Computed values

BaCa2Mg2Ga2 (R-3m) by DFT (r2SCAN) => D(EF) 0.36 per eV per atom
Am3TaO6 (P21/c) by DFT (r2SCAN) => electron effective mass m* 13.00 m0
triclinic CsPuGeSe4 (P-1) by r2SCAN+rVV10 => energy above hull (E_hull) 0.0 meV per atom, E_coh 4.02 eV atom⁻¹, theoretical density 5.84 g/cm³, formation enthalpy with spin-orbit coupling -1.235 eV atom⁻¹
tetragonal MnPd5As (P4/mmm) by DFT (r2SCAN) => bulk modulus 160 GPa